DFT results

We ran HSE06 on r²SCAN geometries on the metal atom (of those within 4 Å) whose 1s level changes most at interstitial H (charge +1) in amorphous InGaZnO_x (In/Ga/Zn molar ratio 4/2/3) (remark: such values missed their lab check; a learned potential made the glass; some sites include a lasting rearrangement of the glass) and found that its mean absolute ⁶⁷Zn quadrupolar coupling constant C_Q over 11 sites where that atom is Zn is 23.6 MHz, its lower end of the range of ⁶⁷Zn C_Q magnitudes across 11 sites occupied by zinc is 11.0 MHz, its maximum magnitude of the ⁶⁷Zn quadrupolar coupling constant C_Q over 11 sites where that atom is Zn is 40.9 MHz and its 1σ width of the distribution of zinc-67 quadrupolar coupling (C_Q) magnitudes over 11 Zn sites is 9.7 MHz. We ran LAK on r²SCAN geometries on a metal with a share of the trapped electrons at an O vacancy (charge 0) in a-InGaZnO$_4$ (remark: such values missed their lab check; a learned potential made the glass; some sites may ionize in a larger cell; some sites include a lasting rearrangement of the glass) and found that its mean absolute ⁶⁷Zn quadrupolar coupling constant C_Q over 23 sites where that atom is Zn is 22.0 MHz, its lower end of the range of ⁶⁷Zn C_Q magnitudes across 23 sites occupied by zinc is 9.5 MHz, its maximum magnitude of the ⁶⁷Zn quadrupolar coupling constant C_Q over 23 sites where that atom is Zn is 50.9 MHz, its 1σ width of the distribution of zinc-67 quadrupolar coupling (C_Q) magnitudes over 23 Zn sites is 10.6 MHz, its size of the quadrupole coupling C_Q of ⁶⁷Zn (mean over the 3 sites where it's bonded to 2 O) is 38.8 MHz and its size of the quadrupole coupling C_Q of ⁶⁷Zn (mean over the 17 sites where it's bonded to 3 O) is 20.7 MHz. We ran LAK on r²SCAN geometries on a metal with a share of the trapped electrons at an O vacancy (charge 0) in In-Zn-O in the amorphous phase (In:Zn at. ratio 1:1) (remark: such values missed their lab check; a learned potential made the glass; some sites may ionize in a larger cell; some sites aren't minima in HSE06; some sites include a lasting rearrangement of the glass) and found that its mean absolute ⁶⁷Zn quadrupolar coupling constant C_Q over 8 sites where that atom is Zn is 29.4 MHz, its lower end of the range of ⁶⁷Zn C_Q magnitudes across 8 sites occupied by zinc is 4.2 MHz, its maximum magnitude of the ⁶⁷Zn quadrupolar coupling constant C_Q over 8 sites where that atom is Zn is 55.8 MHz and its 1σ width of the distribution of zinc-67 quadrupolar coupling (C_Q) magnitudes over 8 Zn sites is 17.3 MHz. When the nearest metal to an H on metal at an O vacancy holding two H (charge +2) in amorphous InGaZnO_x (In/Ga/Zn molar ratio 1/1/2) is calculated with HSE06 on r²SCAN geometries (remark: such values missed their lab check; a learned potential made the glass; some sites include a lasting rearrangement of the glass), the mean absolute ⁶⁷Zn quadrupolar coupling constant C_Q over 4 sites where that atom is Zn is 28.7 MHz, the lower end of the range of ⁶⁷Zn C_Q magnitudes across 4 sites occupied by zinc is 19.8 MHz, the maximum magnitude of the ⁶⁷Zn quadrupolar coupling constant C_Q over 4 sites where that atom is Zn is 40.2 MHz and the 1σ width of the distribution of zinc-67 quadrupolar coupling (C_Q) magnitudes over 4 Zn sites is 8.6 MHz. When the nearest metal to an H on metal at interstitial H (charge -1) in amorphous In-Ga-Zn oxide (In:Ga:Zn = 2:1:3) is calculated with HSE06 on r²SCAN geometries (remark: such values missed their lab check; a learned potential made the glass; some sites aren't minima in HSE06; most sites probably have a lower form), the mean absolute ⁶⁷Zn quadrupolar coupling constant C_Q over 4 sites where that atom is Zn is 25.6 MHz, the lower end of the range of ⁶⁷Zn C_Q magnitudes across 4 sites occupied by zinc is 16.8 MHz, the maximum magnitude of the ⁶⁷Zn quadrupolar coupling constant C_Q over 4 sites where that atom is Zn is 39.2 MHz and the 1σ width of the distribution of zinc-67 quadrupolar coupling (C_Q) magnitudes over 4 Zn sites is 9.8 MHz. We ran r²SCAN on the nearest metal to an H on metal at interstitial H (charge -1) in amorphous InGaZnO_x (In/Ga/Zn molar ratio 2/1/1) (remark: such values missed their lab check; a learned potential made the glass; some sites include a lasting rearrangement of the glass; most sites probably have a lower form) and found that its mean absolute ⁶⁷Zn quadrupolar coupling constant C_Q over 10 sites where that atom is Zn is 19.7 MHz, its lower end of the range of ⁶⁷Zn C_Q magnitudes across 10 sites occupied by zinc is 8.9 MHz, its maximum magnitude of the ⁶⁷Zn quadrupolar coupling constant C_Q over 10 sites where that atom is Zn is 31.1 MHz, its 1σ width of the distribution of zinc-67 quadrupolar coupling (C_Q) magnitudes over 10 Zn sites is 7.7 MHz, its absolute ⁷¹Ga C_Q (mean of 7 sites where that metal is Ga) is 16.1 MHz and its minimum absolute ⁷¹Ga quadrupolar coupling constant C_Q among 7 sites where that atom is Ga is 2.6 MHz. We ran r²SCAN on the nearest metal to an H on metal at an O vacancy holding one H (charge +1) in amorphous In-Ga-Zn oxide (In:Ga:Zn = 3:1:2) (remark: such values missed their lab check; a learned potential made the glass; some sites include a lasting rearrangement of the glass) and found that its mean absolute ⁶⁷Zn quadrupolar coupling constant C_Q over 8 sites where that atom is Zn is 17.8 MHz, its lower end of the range of ⁶⁷Zn C_Q magnitudes across 8 sites occupied by zinc is 7.1 MHz, its maximum magnitude of the ⁶⁷Zn quadrupolar coupling constant C_Q over 8 sites where that atom is Zn is 34.3 MHz and its 1σ width of the distribution of zinc-67 quadrupolar coupling (C_Q) magnitudes over 8 Zn sites is 8.1 MHz. We ran LAK on r²SCAN geometries on the metal atom (of those within 4 Å) whose 1s level changes most at an O vacancy (charge +2) in In-Zn-O in the amorphous phase (In:Zn at. ratio 1:3) (remark: such values missed their lab check; a learned potential made the glass; some sites include a lasting rearrangement of the glass) and found that its mean absolute ⁶⁷Zn quadrupolar coupling constant C_Q over 15 sites where that atom is Zn is 38.0 MHz, its lower end of the range of ⁶⁷Zn C_Q magnitudes across 15 sites occupied by zinc is 14.8 MHz, its maximum magnitude of the ⁶⁷Zn quadrupolar coupling constant C_Q over 15 sites where that atom is Zn is 58.4 MHz, its 1σ width of the distribution of zinc-67 quadrupolar coupling (C_Q) magnitudes over 15 Zn sites is 16.7 MHz, its size of the quadrupole coupling C_Q of ⁶⁷Zn (mean over the 7 sites where it's bonded to 3 O) is 54.4 MHz and its size of the quadrupole coupling C_Q of ⁶⁷Zn (mean over the 8 sites where it's bonded to 4 O) is 23.7 MHz. When the nearest metal to an H on metal at an O vacancy holding two H (charge 0) in amorphous InGaZnO_x (In/Ga/Zn molar ratio 1/1/4) is calculated with r²SCAN (remark: such values missed their lab check; a learned potential made the glass; some sites include a lasting rearrangement of the glass), the mean absolute ⁶⁷Zn quadrupolar coupling constant C_Q over 5 sites where that atom is Zn is 14.0 MHz, the lower end of the range of ⁶⁷Zn C_Q magnitudes across 5 sites occupied by zinc is 9.5 MHz, the maximum magnitude of the ⁶⁷Zn quadrupolar coupling constant C_Q over 5 sites where that atom is Zn is 20.2 MHz and the 1σ width of the distribution of zinc-67 quadrupolar coupling (C_Q) magnitudes over 5 Zn sites is 4.6 MHz. When a metal with a share of the trapped electrons at an O vacancy holding one H (charge -1; with two electrons trapped on metals) in amorphous InGaZnO_x (In/Ga/Zn molar ratio 5/1/6) is calculated with LAK on r²SCAN geometries (remark: such values missed their lab check; a learned potential made the glass; most sites may ionize in a larger cell; most sites are probably less stable than at charge +1), the mean absolute ⁶⁷Zn quadrupolar coupling constant C_Q over 5 sites where that atom is Zn is 13.7 MHz, the lower end of the range of ⁶⁷Zn C_Q magnitudes across 5 sites occupied by zinc is 7.7 MHz, the maximum magnitude of the ⁶⁷Zn quadrupolar coupling constant C_Q over 5 sites where that atom is Zn is 19.6 MHz and the 1σ width of the distribution of zinc-67 quadrupolar coupling (C_Q) magnitudes over 5 Zn sites is 4.9 MHz. We ran LAK on r²SCAN geometries on the nearest metal to an H on metal at an O vacancy holding one H (charge -1; with two electrons trapped on metals) in amorphous InGaZnO_x (In/Ga/Zn molar ratio 1/3/2) (remark: such values missed their lab check; a learned potential made the glass; some sites may ionize in a larger cell; some sites aren't minima in HSE06; some sites include a lasting rearrangement of the glass; most sites are probably less stable than at charge +1) and found that its mean absolute ⁶⁷Zn quadrupolar coupling constant C_Q over 6 sites where that atom is Zn is 26.3 MHz, its lower end of the range of ⁶⁷Zn C_Q magnitudes across 6 sites occupied by zinc is 11.7 MHz, its maximum magnitude of the ⁶⁷Zn quadrupolar coupling constant C_Q over 6 sites where that atom is Zn is 40.0 MHz and its 1σ width of the distribution of zinc-67 quadrupolar coupling (C_Q) magnitudes over 6 Zn sites is 9.8 MHz. When the metal atom (of those within 4 Å) whose 1s level changes most at an O vacancy (charge +2) in amorphous Ga-Zn oxide (Ga:Zn = 1:1) is calculated with HSE06 on r²SCAN geometries (remark: such values missed their lab check; a learned potential made the glass; some sites include a lasting rearrangement of the glass), the mean absolute ⁶⁷Zn quadrupolar coupling constant C_Q over 6 sites where that atom is Zn is 39.3 MHz, the lower end of the range of ⁶⁷Zn C_Q magnitudes across 6 sites occupied by zinc is 16.2 MHz, the maximum magnitude of the ⁶⁷Zn quadrupolar coupling constant C_Q over 6 sites where that atom is Zn is 56.4 MHz, the 1σ width of the distribution of zinc-67 quadrupolar coupling (C_Q) magnitudes over 6 Zn sites is 17.0 MHz, the size of the quadrupole coupling C_Q of ⁶⁷Zn (mean over the 3 sites where it's bonded to 3 O) is 54.1 MHz and the size of the quadrupole coupling C_Q of ⁶⁷Zn (mean over the 3 sites where it's bonded to 4 O) is 24.5 MHz.